Simulation summary

Calculations on O3 Rb1 Ta1 (Fd-3m) with r2SCAN meta-GGA yield an enthalpy of formation of -2.85 eV atom⁻¹. Calculations on Bi4AsO4Te (Cmmm) (gap: HSE06) with an index that was given by hand (remark: with an index that was given by hand) yield a best focus (BF) difference between two pitches on the photomask of 6.0 nm, a layer thickness d (OD = 3, λ = 193 nm) of 54 nm, a contrast for dense lines and spaces on the mask of 96.1 %, a film n at 193 nm of 1.90 and a thin-film extinction coefficient (k) at λ = 193 nm of 1.97. With r²SCAN+rVV10, we obtain for Be7 Cd2 Te10 Zn1 (P-4m2) a net magnetization of 0.00 μB/atom. Calculations on MgSn3Ge4Te8 (R3m) with r²SCAN+rVV10 yield a static εr of 467.7. With r2SCAN meta-GGA, we obtain for the (110) face of Ba1 La1 S4 Sc2 Se2 Tl1 (Cc) a surface energy per unit area of 0.48 J/m^2. With r2SCAN meta-GGA, we obtain for the (100) face of C2 Ni1 Sm1 (Amm2) (no spin) a WF of 2.67 eV. Calculations on Cu2 O4 Si1 (P4₂/mcm) with r²SCAN+U yield a volumetric mass density of 4.70 g/cc and a formation energy with respect to competing phases of 101 meV per atom. Calculations on Be1 Cu2 Si1 Te4 (I-4) with r²SCANh yield a volume per atom of 25.0 Å3/atom. With r²SCAN+rVV10, we obtain for the (11-20) surface of HgBi2 (P-3m1) a WF of 4.12 eV. Calculations on ZnGaGeN3 (P21) with r2SCAN meta-GGA yield a volumetric mass density of 6.09 g/cc, a formation energy with respect to competing phases of 3 meV per atom and a cohesive energy of 4.20 eV atom⁻¹. With HSE06 hybrid DFT, we obtain for BAsO3 (Pna21) a theoretical direct gap Eg^dir of 6.36 eV. With HSE06 hybrid DFT, we obtain for C3 Ge2 Mg6 (C2/m) a net magnetization of 0.00 μB/atom.